First-principles data

Q: What does PBEsol+D3 give for the (110) surface of α-ThSi2-type strontium disilicide (film thickness 7.8 Å)?
A: The N(E) within ~0.2 eV of EF is 0.469 states/eV per atom.